Calculated properties

* diamond cubic elemental silicon (Fd-3m, cubic), complex formed by a substitutional zinc impurity and a substitutional platinum impurity (Zn_{Si}–Pt_{Si}), lowest-energy configuration for each charge state: DD-r²SCAN lowest principal value of the elastic dipole (positive if it expands the crystal) (charge 0) -4.4 eV, middle principal value of the elastic dipole (positive if it expands the crystal) (charge 0) 0.4 eV, highest principal value of the elastic dipole (positive if it expands the crystal) (charge 0) 0.4 eV
* 4H-carborundum, complex formed by chlorine substituting for carbon and aluminum substituting for silicon (Cl_{C}–Al_{Si}), lowest-energy configuration for each charge state: hybrid DFT (HSE06) (remark: not checked against measurements) lowest principal value of the elastic dipole (positive if it expands the crystal) (charge +1, Fermi level at the valence band top) 12.6 eV, middle principal value of the elastic dipole (positive if it expands the crystal) (charge +1, Fermi level at the valence band top) 22.4 eV, highest principal value of the elastic dipole (positive if it expands the crystal) (charge +1, Fermi level at the valence band top) 24.8 eV
* monoclinic HfO2 (P21/c), S on O's site next to Sn on Hf's site, in its lowest form at each charge: DD-r²SCAN (remark: not checked against measurements) lowest principal value of the elastic dipole (positive if it expands the crystal) (charge +2, Fermi level at the valence band top) 2.5 eV, middle principal value of the elastic dipole (positive if it expands the crystal) (charge +2, Fermi level at the valence band top) 10.6 eV, highest principal value of the elastic dipole (positive if it expands the crystal) (charge +2, Fermi level at the valence band top) 17.8 eV
* zincite (zinc monoxide), complex formed by a zinc vacancy defect and silver substituting for zinc (v_{Zn}–Ag_{Zn}), lowest-energy configuration for each charge state: HSEsol (remark: not checked against measurements) lowest principal value of the elastic dipole (positive if it expands the crystal) (charge -1, Fermi level at the valence band top) -4.9 eV, middle principal value of the elastic dipole (positive if it expands the crystal) (charge -1, Fermi level at the valence band top) 3.5 eV, highest principal value of the elastic dipole (positive if it expands the crystal) (charge -1, Fermi level at the valence band top) 5.5 eV
* quartz (silicon(IV) oxide) (P3221, trigonal), complex formed by sulfur substituting for oxygen and gallium substituting for silicon (S_{O}–Ga_{Si}), lowest-energy configuration for each charge state: DFT (r2SCAN) (remark: the supercell may bias an open shell's anisotropy; not checked against measurements) lowest principal value of the elastic dipole (positive if it expands the crystal) (charge 0) 1.5 eV, middle principal value of the elastic dipole (positive if it expands the crystal) (charge 0) 4.5 eV, highest principal value of the elastic dipole (positive if it expands the crystal) (charge 0) 9.4 eV
* wurtzite gallium mononitride (P63mc, hexagonal), complex formed by calcium substituting for gallium and calcium substituting for gallium (Ca_{Ga}–Ca_{Ga}), lowest-energy configuration for each charge state: DD-r²SCAN (remark: not checked against measurements) lowest principal value of the elastic dipole (positive if it expands the crystal) (charge -1, Fermi level at the valence band top) 22.9 eV, middle principal value of the elastic dipole (positive if it expands the crystal) (charge -1, Fermi level at the valence band top) 31.9 eV, highest principal value of the elastic dipole (positive if it expands the crystal) (charge -1, Fermi level at the valence band top) 32.1 eV
* cubic boron monoarsenide (F-43m, cubic), complex formed by a boron vacancy defect and an arsenic-on-boron antisite defect (v_{B}–As_{B}), lowest-energy configuration for each charge state: DFT (r2SCAN) (remark: the spin is unsure; not checked against measurements) lowest principal value of the elastic dipole (positive if it expands the crystal) (charge +1, Fermi level at the valence band top) 9.8 eV, middle principal value of the elastic dipole (positive if it expands the crystal) (charge +1, Fermi level at the valence band top) 10.3 eV, highest principal value of the elastic dipole (positive if it expands the crystal) (charge +1, Fermi level at the valence band top) 18.4 eV
* monoclinic gallium sesquioxide, cadmium substituting for gallium (Cd_{Ga}), lowest-energy configuration for each charge state: hybrid DFT (HSE06) (remark: the supercell may bias an open shell's anisotropy; not checked against measurements) lowest principal value of the elastic dipole (positive if it expands the crystal) (charge 0) 9.1 eV, middle principal value of the elastic dipole (positive if it expands the crystal) (charge 0) 11.3 eV, highest principal value of the elastic dipole (positive if it expands the crystal) (charge 0) 13.2 eV
* rutile tin(IV) oxide (P42/mnm, tetragonal), palladium substituting for tin (Pd_{Sn}), lowest-energy configuration for each charge state: HSEsol (remark: not checked against measurements) lowest principal value of the elastic dipole (positive if it expands the crystal) (charge 0) -7.5 eV, middle principal value of the elastic dipole (positive if it expands the crystal) (charge 0) -7.0 eV, highest principal value of the elastic dipole (positive if it expands the crystal) (charge 0) -5.9 eV
* germanium-I, complex formed by a substitutional sulfur impurity and a substitutional sulfur impurity (S_{Ge}–S_{Ge}), lowest-energy configuration for each charge state: hybrid DFT (HSE06) lowest principal value of the elastic dipole (positive if it expands the crystal) (charge +2, Fermi level at the valence band top) -3.9 eV, middle principal value of the elastic dipole (positive if it expands the crystal) (charge +2, Fermi level at the valence band top) -3.9 eV, highest principal value of the elastic dipole (positive if it expands the crystal) (charge +2, Fermi level at the valence band top) 14.1 eV
* θ-Al2O3 (C2/m), Si on Al's site next to Si on Al's site, in its lowest form at each charge: DD-r²SCAN (remark: not checked against measurements) lowest principal value of the elastic dipole (positive if it expands the crystal) (charge -2, Fermi level at the valence band top) 11.9 eV, middle principal value of the elastic dipole (positive if it expands the crystal) (charge -2, Fermi level at the valence band top) 11.9 eV, highest principal value of the elastic dipole (positive if it expands the crystal) (charge -2, Fermi level at the valence band top) 39.7 eV
* ZB indium monophosphide, manganese substituting for indium (Mn_{In}), lowest-energy configuration for each charge state: DFT (r2SCAN) lowest principal value of the elastic dipole (positive if it expands the crystal) (charge 0) -7.0 eV, middle principal value of the elastic dipole (positive if it expands the crystal) (charge 0) -3.0 eV, highest principal value of the elastic dipole (positive if it expands the crystal) (charge 0) -3.0 eV